Calculated properties

Formula  Space group  Theory  Result
LaCu2Ge2  I4/mmm  r²SCAN  unscreened plasma energy of free electrons 5.03 eV; least unscreened plasma energy over polarisations 4.90 eV; lowest plasmon 14.92 eV; sunlight absorbed by an opaque piece 46 %; daylight through a 10 nm film 29 %; width of hyperbolic range 0.00 eV
LaFeSn3  I4mm  r²SCAN  unscreened plasma energy of free electrons 3.34 eV; least unscreened plasma energy over polarisations 3.08 eV; lowest plasmon 13.56 eV; sunlight absorbed by an opaque piece 43 %; daylight through a 10 nm film 20 %; width of hyperbolic range 0.00 eV
ZrNb2N  P4/nmm  r²SCAN  unscreened plasma energy of free electrons 4.59 eV; least unscreened plasma energy over polarisations 3.45 eV; lowest plasmon 11.86 eV; plasmonic quality −ε1/ε2 at 633 nm 0.45; sunlight absorbed by an opaque piece 35 %; daylight through a 10 nm film 25 %
Ti8FeZn3  P4/mmm  r²SCAN  unscreened plasma energy of free electrons 3.31 eV; least unscreened plasma energy over polarisations 1.99 eV; lowest plasmon 15.91 eV; plasmonic quality −ε1/ε2 at 633 nm 0.02; sunlight absorbed by an opaque piece 43 %; daylight through a 10 nm film 18 %
Ba3Cu2Zn4  P-6m2  r²SCAN  unscreened plasma energy of free electrons 3.76 eV; least unscreened plasma energy over polarisations 2.82 eV; lowest plasmon 9.18 eV; plasmonic quality −ε1/ε2 at 633 nm 1.1; sunlight absorbed by an opaque piece 33 %; daylight through a 10 nm film 43 %
Ca2AuGa7  P4mm  r²SCAN  unscreened plasma energy of free electrons 4.95 eV; least unscreened plasma energy over polarisations 1.96 eV; lowest plasmon 13.12 eV; plasmonic quality −ε1/ε2 at 633 nm 0.08; sunlight absorbed by an opaque piece 37 %; daylight through a 10 nm film 16 %
Y2InGe2  Cmmm  r²SCAN  unscreened plasma energy of free electrons 3.80 eV; least unscreened plasma energy over polarisations 3.50 eV; lowest plasmon 13.84 eV; plasmonic quality −ε1/ε2 at 633 nm 0.08; sunlight absorbed by an opaque piece 41 %; daylight through a 10 nm film 21 %
Nb4GeB  P4/mcc  r²SCAN  unscreened plasma energy of free electrons 3.51 eV; least unscreened plasma energy over polarisations 3.15 eV; lowest plasmon 20.60 eV; sunlight absorbed by an opaque piece 41 %; daylight through a 10 nm film 17 %; width of hyperbolic range 0.00 eV